Computed values

formula	system	theory	remark	result
a-LaGeTiTaOx (La:Ge:Ti:Ta = 31:27:27:15)	-	r2SCAN+rVV10	a learned potential made the glass; this method failed its lab check; its conductivities tend to be low	Allen-Feldman thermal conductivity (600 K) 0.831 W/(m K)
a-LaNbAlOx (La:Nb:Al = 46:40:14)	-	r2SCAN	a learned potential made the glass	static dielectric constant 18.971
amorphous Mo52Ta26Ti22	-	r2SCAN	a learned potential made the glass; some cells are partly ordered; this method failed its lab check	total thermal conductivity (600 K) 12.6 W/(m K)
a-NbTiOx (Nb:Ti = 57:43)	-	r2SCAN+rVV10	a learned potential made the glass; this method failed its lab check; its conductivities tend to be low	Allen-Feldman thermal conductivity at 300 K 0.899 W/(m K); thermal diffusivity at 300 K 0.395 mm²/s
a-ZnInAlOx (Zn:In:Al = 61:32:7)	-	r2SCAN+rVV10	a learned potential made the glass	density 5.957 g/cm³; Young's modulus 99.569 GPa; mean coordination of the cations 4.621; mean bond length 2.039 Å; formation energy -1.746 eV/atom
amorphous In64Ga36 oxide	-	r2SCAN+rVV10	a learned potential made the glass	electronic dielectric constant 4.23; static dielectric constant 16.0
amorphous Ga2O3	Ge on Ga's site, mean over sites	r2SCAN	the same calculation in HSE06 failed its lab check; a learned potential made the glass	transition level above valence band (+1/0) 3.06 eV; transition level above valence band (0/-1) 2.35 eV; transition level above valence band (+1/-1) 2.70 eV
a-(In0.67Ga0.33)2O3	-	r2SCAN+rVV10	a learned potential made the glass	density 6.36 g/cm³
a-TeO (atomic ratio Te:O = 33.3:66.7)	substitutional Mo impurity at the Te site, mean across sites	HSE06	this method missed its lab check; a learned potential made the glass	vertical level above valence band (charge +2 to +1) 3.43 eV; vertical level below conduction band (charge +2 to +1) 0.50 eV; vertical level above valence band (charge +1 to +2) 0.74 eV; vertical level below conduction band (charge +1 to +2) 3.18 eV; vertical level above valence band (charge 0 to +1) 1.01 eV; vertical level below conduction band (charge 0 to +1) 2.92 eV
a-LaSiO (atomic ratio La:Si:O = 18.2:18.2:63.6)	substitutional S impurity at the O site, mean across sites	HSE06	this method failed its lab check; a learned potential made the glass	transition level above valence band (+2/+1) 2.47 eV; transition level below conduction band (+2/+1) 3.37 eV; transition level above valence band (+1/0) 1.31 eV; transition level below conduction band (+1/0) 4.53 eV; transition level above valence band (0/-1) 5.57 eV; transition level below conduction band (0/-1) 0.27 eV
amorphous Y54Hf34Ti12 oxide	-	r2SCAN+rVV10	a learned potential made the glass; this method failed its lab check; its conductivities tend to be low	Allen-Feldman thermal conductivity (100 K) 0.437 W/(m K); Allen-Feldman thermal conductivity (150 K) 0.604 W/(m K); Allen-Feldman thermal conductivity (200 K) 0.724 W/(m K); Allen-Feldman thermal conductivity (250 K) 0.808 W/(m K); Allen-Feldman thermal conductivity (400 K) 0.936 W/(m K); Allen-Feldman thermal conductivity (500 K) 0.975 W/(m K)
a-ZrBiTiOx (Zr:Bi:Ti = 51:30:19)	-	r2SCAN+rVV10	a learned potential made the glass	electronic dielectric constant 4.99; static dielectric constant 28.0
a-SiAlBOx (Si:Al:B = 58:32:10)	-	r2SCAN+rVV10	a learned potential made the glass; this method failed its lab check; its conductivities tend to be low	Allen-Feldman thermal conductivity (100 K) 0.447 W/(m K); Allen-Feldman thermal conductivity (150 K) 0.631 W/(m K); Allen-Feldman thermal conductivity (200 K) 0.762 W/(m K); Allen-Feldman thermal conductivity (250 K) 0.858 W/(m K); Allen-Feldman thermal conductivity (400 K) 1.03 W/(m K); Allen-Feldman thermal conductivity (500 K) 1.09 W/(m K)
a-Si-Y-B-O-N (cation ratio Si:Y:B = 58:28:14, N/(N+O) = 0.48)	-	r2SCAN+rVV10	a learned potential made the glass	longitudinal speed of sound 6.79 km/s; transverse speed of sound 3.78 km/s
amorphous Al54Y46 oxynitride with 12% N	-	r2SCAN+rVV10	a learned potential made the glass; this method failed its lab check; its conductivities tend to be low	Allen-Feldman thermal conductivity (600 K) 1.11 W/(m K)
a-Ag–Sb–Te (3.9 at.% Ag, 33.6 at.% Sb and 62.5 at.% Te)	-	r2SCAN+rVV10	a learned potential made the glass; this method failed its lab check; its conductivities tend to be low	Allen-Feldman thermal conductivity (100 K) 0.140 W/(m K); Allen-Feldman thermal conductivity (150 K) 0.145 W/(m K); Allen-Feldman thermal conductivity (200 K) 0.147 W/(m K); Allen-Feldman thermal conductivity (250 K) 0.148 W/(m K); Allen-Feldman thermal conductivity (400 K) 0.150 W/(m K); Allen-Feldman thermal conductivity (500 K) 0.150 W/(m K)